Computed values

Compound, Symmetry, Case, Theory, Remark, Hole mass (harmonic mean over directions) [m_e]
BaSnHf2O6, "P4/mmm, No. 123", at 5 GPa, GLLB-SC, doubtful, 1.008